Simulation summary

Task: estimate the r²SCAN result for neutral v_C in Hf2Ti3C2N3 (R-3m) (40-atom host supercell).
Answer: average outward movement of the atoms coordinating the defect site 0.073 Å and maximum host-atom displacement 0.105 Å

Q: What does r²SCAN give for neutral v_Se (site 1 of 3) in Ga2ZnSSe3 (P1) (35-atom host supercell)?
A: The average outward movement of the atoms coordinating the defect site is -0.133 Å and the maximum host-atom displacement is 0.617 Å.